Computed values

bare Mo(110), reaction MoCl5 → MoCl4* + Cl* at a full inhibitor layer of pivalic acid (bound by tBuCOOH → C5H9O* + O* + ½ H2; 2.6 per nm²), 1.54 nm² cell
functional: r2SCAN+rVV10
remark: not checked against measurements; other bonds change too; the inhibitors move aside, over an unknown barrier
energy of the adsorbed products relative to the separated reactants: -2.37 eV

the reaction RuCl2(CO)3* + BH2* → RuCl(CO)3* + BH2Cl* on Ru(0001)
functional: r2SCAN+rVV10//rev-vdW-DF2
remark: this method puts whole depositions too far uphill
ΔEr (each adsorbed species calculated separately): -0.50 eV